Simulation summary

ZrTi₂Ni(0 2 1) surface [No. 63], treated as non-magnetic by DFT-r2SCAN => surface energy 2.13 J/m2
K2PtCl6-type K₂SiH₆(1 1 0) surface by DFT-r2SCAN => surface energy 0.25 J/m2
BaSrTi₂O₆(1 0 1) surface [No. 123] by r2SCAN+U => surface energy 1.25 J/m2
AgGa₅S₈(0 0 1) surface [No. 111] by DFT-r2SCAN (remark: may be polar) => surface energy 0.55 J/m2
GaAl₃N₄(0 1 3) surface [No. 6] by DFT-r2SCAN => surface energy 2.37 J/m2
C₆O₂F₄(1 1 1) surface [No. 14] by r2SCAN+rVV10 => surface energy 0.17 J/m2
NaCl-type PaN(1 1 1) surface by DFT-r2SCAN => surface energy 2.23 J/m2
Cd₂Si₂Sb₃P(0 1 0) surface [No. 5] by DFT-r2SCAN => surface energy 0.60 J/m2
IrCu3 [Pnma], (100) surface by DFT-r2SCAN => surface energy 2.04 J/m2
AgPS₃(0 2 1) surface [No. 12] by r2SCAN+rVV10 (remark: perhaps lowered by a distortion) => surface energy 0.28 J/m2
As2Se2S [C2/m], (100) surface by r2SCAN+rVV10 => surface energy 0.20 J/m2
Mn₂Al(1 0 2) surface [No. 139] by DFT-r2SCAN => surface energy 1.64 J/m2